DFT results

PBEsol gives AlGa$_3$As$_4$ (Pm, #6) an a of 6.606 Å, a unit cell dimension b of 4.011 Å, a c-axis length of 6.946 Å, a density of 4.835 g cm⁻³ and a nearest-neighbor distance averaged over all atoms of 2.459 Å.